Simulation summary

Crystal & Space group & System & Functional & Remark & Result \\
\hline
amorphous In-Ga oxide (In:Ga = 2:1) & - & O atom (bonded to 3 In and 1 Ga; 3.94 Å from the defect) at an O vacancy with one H 2.6 Å away (charge -1; as H on metal; the missing O was bonded to 2 In and 1 Ga; the metals nearest to the vacant site are In at 1.4 Å, In at 1.9 Å, Ga at 2.2 Å, In at 3.4 Å and In at 3.4 Å) & LAK on r2SCAN geometries & such values missed their lab check; a learned potential made the glass; metals trap two of the electrons, and in HSE06 such forms are almost never as stable as charge +1 & nuclear quadrupole coupling constant C_Q of ¹⁷O -1.77 MHz \\
Ge dangling bond (backed by two Si and one Ge) with added OH near the interface of SiO2 on relaxed Si0.25Ge0.75(001) & - & in the Si$_{0.25}$Ge$_{0.75}$, 1.4 Å away from interface 1 & HISS & one site in one model; the site was built around H, so may be tight; a lower structure may be missing; its depth differs with its charge; not checked against measurements & E$_{b}$ (positive if bound) relative to an isolated OH radical at fixed charge 0 3.57 eV; energy released on binding a free OH radical, E$_{F}$ at the VBM of Si$_{0.25}$Ge$_{0.75}$ 3.52 eV; E$_{b}$ relative to an isolated OH radical (positive if bound), E$_{F}$ at midgap of Si$_{0.25}$Ge$_{0.75}$ 3.57 eV; binding energy of OH (positive for bound) referenced to the free OH radical, E$_{F}$ at the conduction-band minimum of Si$_{0.25}$Ge$_{0.75}$ 3.24 eV \\
gaseous As(NEt2)2(OH) & - & name: bis(diethylamino)(hydroxy)arsine & ωB97M-V without VV10//ωB97X-D3(BJ) & - & μ 1.93 D \\
reaction IrCp(CO)2* → IrCp(CO)* + CO* on Ir(111) precovered with 5.6 NH per nm² & - & lateral cell area: 1.61 nm² & harmonic transition-state theory on rev-vdW-DF2 & this method missed its lab check on clean surfaces' barriers; the layer rearranges into a lower form than its reference; the layer has a lower arrangement that the search missed; counts from the reactant's rearranged layer; the top may be too high, as its layer is in a higher form than the reactant's; the search may have missed a lower arrangement of the layer; may be too fast, as any rise to the separated fragments isn't counted & log10 k$_{f}$(200 °C) in s⁻¹ 6.1; log10 k$_{f}$(300 °C) in s⁻¹ 7.2; log10 k$_{f}$(400 °C) in s⁻¹ 8.0 \\
clean α-Al$_{2}$O$_{3}$(0001) & - & O atom (bonded to C, and to Al of the surface) of intact adsorbed COS, surface coverage 0.73 nm⁻² & r2SCAN ΔSCF on r2SCAN+rVV10 geometries & not checked against measurements & O 1s binding energy minus that of O bonded to C in gaseous COS -2.48 eV; initial-state component of the O 1s binding energy shift with respect to O bound to C in gaseous COS -1.14 eV; screening contribution to the O 1s binding energy shift with respect to O bound to C in gaseous COS -1.34 eV \\
bare InP(110) & - & surface In atom (bonded to 3 P, and to Cl of the adsorbate; 0.3 Å below the adsorbate-free surface's top heavy atom) beside the adsorbed product of the step TiCl4 → TiCl3* + Cl*, coverage 0.68 per nm² & PBEsol ΔSCF on r2SCAN+rVV10 geometries & its lab check passed, but had no case like this; the product may have lower forms & ΔBE(In 3d5/2) vs. the substrate peak 0.06 eV \\
C-type Y$_{2}$O$_{3}$ & - & zirconium-for-yttrium substitution paired with the oxygen self-interstitial, charge -2, C1 symmetry, local vibrational mode: the 2nd highest of 2 & DFT (r2SCAN) & may lie within the host's longitudinal optical band & modal KE fraction (O neighbor, 2.64 Å from defect O) 0.21; fraction of the mode's kinetic energy localized on the defect's O atom 0.15; modal KE fraction (O neighbor, 2.71 Å from defect O) 0.11; modal KE fraction (O neighbor, 2.51 Å from defect O) 0.08; modal KE fraction (O neighbor, 2.72 Å from defect O) 0.05; modal KE fraction (O neighbor, 2.58 Å from defect O) 0.03 \\
α-GeSe & - & palladium interstitial & DD-RSH-CAM & a lower state may be missing; less sure for a partly filled d or f shell; a charge may not be stable; this method missed its lab check & trap level E$_{t}$ − E$_{v}$ (+2/+1) 0.25 eV; trap depth E$_{c}$ − E$_{t}$ (+2/+1) 1.05 eV; trap level E$_{t}$ − E$_{v}$ (+1/0) 0.40 eV; donor ionization energy (+1/0) 0.91 eV \\
B diffusion along the coincidence interface of Ru(0001) with Si-terminated 3C-SiC(111) & - & matched at 4:3 surface cells, rotated by 30°, SiC strained by 1.4% and 1.4% & DFT (PBEsol) & the same calculation in r2SCAN missed its lab check; an idealized interface & segregation energy from the Ru lattice interior, most stable bulk site as reference (negative = stable segregation) -1.56 eV \\
gas-phase reaction AlCl3 + HBr → AlBrCl2 + HCl & - & - & PBE0-D3(BJ)//ωB97X-D3(BJ) & - & H(products) − H(reactants) at 298 K -0.1 kJ/mol \\
Ru$_{2}$Al$_{3}$ & I4/mmm, #139 & indium-for-aluminum substitution, lowest of the nonequivalent sites, elemental-reference or zero-vacancy-energy bounds for the rich limits, equilibrium with other compounds disregarded & DFT (r2SCAN) & not checked against measurements & solution energy of In under Ru-rich conditions, relative to bulk In 0.39 eV; solution energy of In under Al-rich conditions, relative to bulk In 1.66 eV \\
amorphous-phase GeSe$_{2}$ & - & one Kr atom, single-cell bottleneck, center-to-nearest-atom distance 2 Å in the pristine glass, closest approach 3.25 Å between Kr and Se, evaluated at the transition state & r2SCAN+rVV10 & a learned potential made the glass; one of the path's saddles is unconfirmed, so the barrier may be too low & ω$_{harm}$ of the guest (highest mode, fixed host) 130 1/cm; 2nd highest harmonic frequency from the guest-only partial Hessian 80 1/cm \\